Computed values

| Formula | Symmetry | Method | Atomic volume [Å³/atom] |
|---|---|---|---|
| Fe₅Ir₃ | Cmmm | r2SCAN | 13.2 |